Cu [Fm-3m, cubic], Mg-F complex formed by replacing two Cu atoms with one Mg and one F, 108-site supercell, 4.04 Å apart, on lattice sites 3.57 Å apart, sharing no host neighbours
functional: DFT (r2SCAN)
remark: this method missed its lab check on indium's pairs in Cu and Ag
E_bind (> 0 attractive, < 0 repulsive): -0.055 eV